Simulation summary

We ran r²SCAN on Se at the site of a nitrogen dangling bond with three Ga neighbours, near the interface of SiO₂ grown on the polar faces of Al₀.₂₅Ga₀.₇₅N (at a depth of 1.1 Å in Al₀.₂₅Ga₀.₇₅N, measured from interface 2 between its N face (0001̄) and SiO₂) (remark: one site in one model; shallow levels aren't counted; the defect moves or rebonds away from this site) and found that its charge state with minimum formation energy at the Al₀.₂₅Ga₀.₇₅N VBM is 2 e and its q (EF at Al₀.₂₅Ga₀.₇₅N CBM) is 0.00 e. We ran HISS on the V_N + 2H defect close to the Al₂O₃/Al₀.₂₅Ga₀.₇₅N(0001) interface (at a depth of 1.5 Å in Al₀.₂₅Ga₀.₇₅N, measured from interface 1 between its Ga face (0001) and Al₂O₃) (remark: one site in one model; shallow levels aren't counted; the passivant doesn't stay bonded at the defect; the defect moves or rebonds away from this site; its depth differs with its charge) and found that its charge state with minimum formation energy at the Al₀.₂₅Ga₀.₇₅N VBM is 5 e and its q (EF at Al₀.₂₅Ga₀.₇₅N CBM) is -1 e.